Calculated properties

Q: What does ωB97M-V/SMD//B3LYP-D4 give for the second transition state in the aqueous cleavage of the Si-O bond of Si(OH)F2-OSiH3 (a cluster model of SiO2) by HF2⁻ with NH4⁺ (3 further explicit waters, etchant at 1 mol/L, its parts already together, associative path; at this point: Si-F forms and 3 H transfers)?
A: The Si-O Wiberg bond order (bond to the leaving group) is 0.59, the intrinsic atomic orbital charge on the central Si is 1.96 e, the intrinsic atomic orbital charge on the leaving O is -1.02 e and the Si-F Wiberg bond order (forming bond) is 0.20.

Task: estimate the r2SCAN+rVV10 result for phenylphosphonic acid adsorbed on bare TiN(100) slab (in-plane cell area 1.16 nm²).
Answer: change in the cell's dipole moment on adsorption (positive if its positive end points outward) -0.32 e Å, change in work function on adsorption 0.46 eV, zero-point correction to the adsorption energy -0.05 eV and harmonic entropy of adsorption (250 °C, 1 bar) -235 J/(mol K)

Q: What does r2SCAN on HSE06 geometries give for the N interstitial (Nᵢ) in monoclinic hafnium(IV) oxide (charge +2, spin 1/2, about C1 symmetry, nucleus: O with 1 N at 1.35 Å and 3 Hf at 2.21 to 2.43 Å, 1.35 Å from the atom with the most spin)?
A: The quadrupole coupling eQVzz/h of ¹⁷O is -11.4 MHz and the net spin on the atom (in its Voronoi cell) is 0.139 electrons.

Task: estimate the r2SCAN+rVV10 result for the reaction Zr* + 4 F* + Si(CH3)3(OCH3)(g) → Zr vacancy + ZrF3(OCH3)(g) + SiF(CH3)3(g) at a top Zr atom (originally bonded to already come out onto the surface, 6.4 Å from its site, and has 6 F) on fluorinated (1̄11) facet of m-ZrO₂ carrying 18.0 F per square nanometre (restructured surface, 1.33 nm² supercell) (remark: this method missed its lab check on which materials etch; the surface has many rebuilt forms, and lower ones may exist; the surface is metastable, as it has a lower form).
Answer: overall reaction energy per atom removed 2.36 eV

Q: What does r2SCAN on r2SCAN+rVV10 geometries give for the reaction Si-N + HF → Si-F + H-N of one molecule with one Si-N bond in hydrogenated amorphous silicon nitride (SiN:H) with 20% H (modelled as Si44N62H26) (at one 1.78 Å bond picked for a low transition state, with the attacked Si bonded to 4 N, and the leaving N to 1 H and 2 Si at angles of 112° and 133° to the bond) (remark: the same calculation in r2SCAN+rVV10 missed its lab check on reaction energies; the glass is a bond-switching model; the attacked bond doesn't fully break)?
A: The reaction energy (from the free gas and the empty glass, negative if favourable) is -0.56 eV.

Task: estimate the ωB97M-V//ωB97X-D3(BJ) result for gaseous ZrMeCl (name: chloro(methyl)zirconium) (remark: a ground state's spin is unsure).
Answer: ground-state spin multiplicity 3

Q: What does transition-state theory on optB88-vdW//r2SCAN+rVV10 (no better than guessing on published processes) give for the initial uptake of tetrakis(dimethylamido)hafnium after the inhibitor trimethoxy(propyl)silane (100 Pa; a layer with a one-molecule gap in each cell wherever it stays) on amorphous WO3 with 4.1 OH per nm² (a model of tungsten's native oxide) versus amorphous HfO2 with 6.7 OH per nm² (precursor at 10 Pa) (remark: r2SCAN+rVV10 missed its lab check on sticking probabilities; first steps on ideal surfaces, not a film's selectivity; one patch of a glass that a learned potential made; the limits are for a further step that takes 1 s or no time; this approach missed its lab check on selectivity; uptake on oxidised W is rough)?
A: The lower limit of log10 of the uptake rate on oxidised W over that on HfO2 (150 °C) is 2.1 and the upper limit of log10 of the uptake rate on oxidised W over that on HfO2 (150 °C) is 7.4.

Q: What does r2SCAN+rVV10 give for a single Rh adatom on the Rh_0.75Pd_0.25 surface alloy on Rh(111) (alloyed in the top layer only) (remark: not checked against measurements; functionals disagree on its spin; the slab's magnetism may be an artefact; the added element's arrangement is assumed)?
A: The hopping diffusion barrier in the easiest direction is 0.510 eV.

Task: estimate the rev-vdW-DF2//r2SCAN+rVV10 result for tetrakis(dimethylamido)hafnium adsorbed on a full inhibitor layer of benzotriazole (bound by benzotriazole + OH* → C6H4N3* + H2O; 2.1 per nm²), less one molecule per cell, on amorphous SiO2 with 4.1 OH per nm² (1.45 nm² cell) (remark: not checked against measurements; one patch of a glass that a learned potential made; the reference layer relaxed to a lower form; the slab has a lower form).
Answer: molecular adsorption energy (negative if bound) -0.74 eV

Q: What does DFT (r2SCAN) give for N on Si's site next to interstitial O in diamond cubic Si (Fd-3m) (charge -1, C1 symmetry, atom: the defect's O, with 2 Si as neighbours)?
A: The on-site force constant (stiffest axis, with all other atoms held) is 55.4 eV/Å², the on-site force constant (middle axis, with all other atoms held) is 5.44 eV/Å² and the on-site force constant (softest axis, with all other atoms held) is 2.13 eV/Å².

Task: estimate the r2SCAN+rVV10 result for one CH4 molecule in hydrogenated amorphous carbon (a-C:H, 36 at.% H, C₉₆H₅₄ cell) (lowest-energy interstitial site of one cell, centre 2.25 Å from the nearest pristine host atom, shortest nonbonded contact H···H 1.80 Å, static configuration) (remark: the glass is a bond-switching model).
Answer: Bader charge of the molecule 0.00 e, longest bond length in the molecule 1.093 Å, largest displacement of an atom of the glass 0.14 Å and strain energy of the glass 0.05 eV

Q: What does scalar-relativistic r2SCAN give for the K + Zr system (two neutral atoms in free space) (in the lowest electronic state located)?
A: The highest occupied orbital energy (0.6 Å apart) is -4.57 eV, the highest occupied orbital energy (0.7 Å apart) is -3.54 eV, the highest occupied orbital energy (0.8 Å apart) is -4.07 eV, the highest occupied orbital energy (0.9 Å apart) is -4.53 eV, the highest occupied orbital energy (1 Å apart) is -4.36 eV and the highest occupied orbital energy (1.1 Å apart) is -4.21 eV.

Q: What does PBE0-D3(BJ)/SMD//B3LYP-D4 give for the B(OH)₂-OSi(OH)₃ + H₂SO₄ reaction in water (B–O cleavage, borosilicate glass cluster model) (3 additional explicit water molecules, 1 M preassociated etchant, associative pathway) (remark: this method missed its lab check)?
A: The Gibbs energy of the reactant complex relative to the separated reactants (25 °C) is 12.1 kJ/mol, the Gibbs energy of the first transition state relative to the separated reactants (B-O forms and 2 H transfers, 25 °C) is 53.5 kJ/mol, the Gibbs energy of the first intermediate relative to the separated reactants (adduct, 25 °C) is 30.3 kJ/mol, the Gibbs energy of the second transition state relative to the separated reactants (2 H transfers, 25 °C) is 46.3 kJ/mol, the Gibbs energy of the second intermediate relative to the separated reactants (adduct, 25 °C) is 46.3 kJ/mol and the Gibbs energy of the third transition state relative to the separated reactants (B-O breaks, 25 °C) is 60.9 kJ/mol.

Task: estimate the r2SCAN+rVV10 result for Cl_Se in free-standing monolayer Janus 2H-WSSe (remark: not checked against measurements).
Answer: formation energy when neutral (from Cl2 gas and solid Se) 1.04 eV

Task: estimate the RPBE on r2SCAN+rVV10 geometries result for the TiN/o-Hf₀.₅Zr₀.₅O₂/TiN stack in short circuit ((001)-oriented Pca2_1 film, Ti-terminated (111) electrodes) (8 cation planes thick, ordered alloy, rock-salt TiN strained to fit the film, abrupt single-domain model, polarization counted from cubic fluorite, with Ti in place of all the outermost cations at its top interface) (remark: not checked against measurements; sensitive to spin).
Answer: difference between the polarities in the two interfaces' mean electron barrier (polarized up minus down) -0.11 eV

Task: estimate the hybrid DFT (HSE06) result for an O vacancy plus added H and F near the interface between amorphous HfO₂ and the amorphous In₃GaZn₂O₈ beneath it (0.1 angstroms inside the HfO₂ (amorphous) from interface 1) (remark: one site in one model; a lower structure may be missing; not checked against measurements).
Answer: binding energy (positive if bound) relative to a free H atom and a free F atom (charge +2 before and after) 7.21 eV, binding energy (positive if bound) relative to a free H atom and a free F atom (Fermi level at the VBM of amorphous In3GaZn2O8) 7.21 eV, binding energy (positive if bound) relative to a free H atom and a free F atom (Fermi level at mid-gap of amorphous In3GaZn2O8) 7.21 eV and binding energy (positive if bound) relative to a free H atom and a free F atom (Fermi level at the CBM of amorphous In3GaZn2O8) 7.21 eV

Q: What does r2SCAN+rVV10 give for GaN, layered hexagonal, buckling suppressed by constraint, cation-site dopants Zn (12.5%) and Mo (4.17%) (fully relaxed, single Ga₄₀Zn₆Mo₂N₄₈ SQS) (remark: not checked against measurements)?
A: The lattice constant a is 3.315 Å and the lattice constant c is 4.732 Å.

Task: estimate the PBEsol ΔSCF on r2SCAN+rVV10 geometries result for a surface Co atom (bonded to 9 Co, and to Mo of the adsorbate; 0.1 Å below the adsorbate-free surface's top heavy atom) beside the adsorbed product of the step MoO2Cl2 → MoOCl2* + O* on pristine Co(0001) (at a coverage of 1.19/nm²) (remark: its lab check passed, but had no case like this; the product may have lower forms; about the mean of a spin-split line).
Answer: core-level Co 2p3/2 binding-energy shift (relative to the substrate's own line) 0.32 eV

Task: estimate the HSE06 on r2SCAN geometries result for Ge-substituted GaN (P63mc, Ga-site dopant fraction 2.08%, dopant density 9.2×10²⁰ cm⁻³) (periodic dopants in the neutral charge state, lattice vectors of the r2SCAN-relaxed undoped host, spin-orbit effects omitted) (remark: this method missed its lab check).
Answer: optical effective mass along c (undoped host with as many electrons in rigid bands) 0.376 m_e and optical effective mass perpendicular to c (undoped host with as many electrons in rigid bands) 0.423 m_e

Task: estimate the r2SCAN with HSE06 band edges result for Gd at the C position (GdC) in zinc-blende carborundum (dopant-favourable growth limit, (Δμ_Gd, Δμ_C) = (-1.19, 0) eV with respect to the elements) (remark: not converged with the cell's size; the defect may not keep this charge in a larger cell; an unsure finite-size correction; the guest's 4f shell is frozen; not checked against measurements).
Answer: formation energy with Fermi level at valence band top (charge +5) 7.58 eV

Q: What does HSE06 on r2SCAN geometries give for an In atom (neighbours O at 2.14, 2.15, 2.16, 2.18, 2.18 and 2.23 Å; nearest metal Ga at 3.04 Å; 4.71 Å from the defect) at an O vacancy (charge +1; the missing O was bonded to 2 In and 1 Ga; nearest metals Ga at 1.7 Å, In at 1.9 Å, In at 2.7 Å, Ga at 3.1 Å and Ga at 3.3 Å) in amorphous InGaO_x (In/Ga = 1/1) (remark: not checked against measurements; a learned potential made the glass; this method's Ga and In couplings were 30 to 70% too small in two measured radicals; the isotropic part lacks core polarization; this form is never the stable one in HSE06)?
A: The isotropic ¹¹⁵In hyperfine coupling is 50.7 MHz, the principal ¹¹⁵In hyperfine value (smallest in size) is 47.9 MHz, the principal ¹¹⁵In hyperfine value (middle in size) is 48.0 MHz and the principal ¹¹⁵In hyperfine value (largest in size) is 56.2 MHz.

Task: estimate the r2SCAN on r2SCAN+rVV10 geometries result for the reaction Si-CH3 + NH3 → Si-NH2 + CH4 of one molecule with one Si-CH3 bond in low-k organosilicate glass (SiCOH) with a 1:3 CH3:Si ratio (Si₃₀C₁₀O₅₅H₃₀ supercell) (average of 3 typical bonds) (remark: the same calculation in r2SCAN+rVV10 missed its lab check on reaction energies; the glass is a bond-switching model).
Answer: reaction energy (from the free gas and the empty glass, with the by-product removed to the gas, negative if favourable) -0.70 eV

Q: What does rev-vdW-DF2 give for the reaction CpH* → (Cp)* + H* on Si-terminated TiSi(210) (axes b < c < a) (remark: the saddle is mainly another motion than the bond's breaking)?
A: The C-H distance in the transition state (breaking bond) is 1.13 Å, the magnitude of the transition state's imaginary frequency (rigid slab) is 218 cm-1, the net Bader charge on the adsorbate in the transition state is -0.36 e and the zero-point correction to the forward barrier is -0.02 eV.

Q: What does DFT-PBEsol give for polar Pca2₁ ZrO₂ with cation-site fractions of 6.25% Sc and 6.25% Ta (σ = 0, Zr₂₈Sc₂Ta₂O₆₄ SQS (one configuration), homogeneous P reversal through Pbcm, O anions traversing the metal planes) (remark: the same calculation in r2SCAN+rVV10 missed its lab check; real films switch at far lower fields)?
A: The intrinsic coercive field from the path's steepest slope (forward) is 14.6 MV/cm and the intrinsic coercive field from the path's steepest slope (backward) is 14.5 MV/cm.

Task: estimate the r2SCAN+rVV10 result for the reaction Si-O + HF → Si-F + H-O of one molecule with one Si-O bond in amorphous SiO2 with one OH group to six Si (modelled as Si36O75H6) (at the bond with the lowest transition state found) (remark: barely checked against measurements; the glass is a bond-switching model; probably about 0.2 eV too low, to judge by coupled cluster on molecules; the attacked bond doesn't fully break).
Answer: activation barrier (from the molecule's lowest state beside the bond) 0.97 eV

Q: What does rev-vdW-DF2 give for adsorbed Al(CH₃)Cl₂ on the Al-terminated γ-TiAl(110) surface (remark: this method missed its lab check on binding energies)?
A: The harmonic free energy of adsorption at 10 Pa (200 °C) is -0.42 eV, the harmonic free energy of adsorption at 10 Pa (300 °C) is -0.15 eV and the harmonic free energy of adsorption at 10 Pa (400 °C) is 0.11 eV.

Q: What does DFT-PBEsol give for Ba-doped polar orthorhombic ZrO₂ (Pca2₁) with Ba on 3.12% of cation sites and charge-compensating vacancies on 1.56% of O sites ((111) layer under equibiaxial strain of +2%, one Zr₃₁BaO₆₃ special quasi-random cell, domain-wall-free switching through Pbcm with oxygen displaced across the cation layers) (remark: not checked against measurements)?
A: The switching barrier is 140.4 meV per formula unit, the energy of the reversed state relative to the start, with the dopants left in place is 1.7 meV per formula unit and the spontaneous polarization (half the charge switched along c) is 67.7 μC/cm².

Task: estimate the ωB97M-V//ωB97X-D3(BJ) result for the gas-phase dissociative electron attachment e⁻ + GaMe2(CH2Ph) → GaMe(CH2Ph) + CH3⁻ (remark: not checked against measurements).
Answer: thermochemical threshold energy at 0 K 3.14 eV

Task: estimate the DFT-PBEsol result for silver segregated at the Cu(111)∥N-terminated wz-AlN(0001̄) coincidence interface (one solute per 0.72 nm² of interface, lattice-matched at 13:9 surface cells with a 13.9° twist, mismatch strain of -2.2% and -2.2% taken up by AlN) (remark: the same calculation in r2SCAN missed its lab check; an idealized interface, with no sites tried inside the AlN; the fracture surfaces are metastable; the conductor would break within itself first).
Answer: Rice-Wang change in the work of separation per solute atom (negative if embrittling) (solute on the Cu fracture surface) -0.48 eV

Q: What does PBE0-D3(BJ)/SMD//B3LYP-D4 with no outer waters and a literature proton hydration energy give for the aqueous half-reaction [Au(C2O4)(OH)(H2O)] + 2 e⁻ ⇌ [Au(C2O4)(OH)]²⁻ + H2O (ligand, in any protonation state: oxalate) (remark: the same calculation in ωB97M-V/SMD missed its lab check; the method's mean absolute error on like measurements is 0.38 V)?
A: The standard reduction potential vs SHE is 0.93 V.

Task: estimate the transition-state theory on rev-vdW-DF2//r2SCAN+rVV10 result for the reaction HexSH → C6H13S* + H* (by C-H scission; HexSH = hexanethiol) on bare Ru(0001) (1.01 nm² cell, gas at 10 Pa) (remark: this method missed its lab check on sticking probabilities; a lower path may exist; with estimated vibrations).
Answer: log10 of the rate constant of the reaction from the adsorbed state in s⁻¹ (250 °C) 6.7

Q: What does r2SCAN+rVV10 give for a ferroelectric o-phase (Pca21) ZrO₂ (001) layer between two grounded Rh (111) contacts (8 cation planes thick, fcc Rh strained to fit the film, abrupt single-domain model, polarization counted from cubic fluorite, planes counted from the interface that the polarization points away from) (remark: not checked against measurements)?
A: The density of states at the Fermi level in cation plane 7 is 0.0058 per eV per cation and the density of states at the Fermi level in cation plane 8 is 0.072 per eV per cation.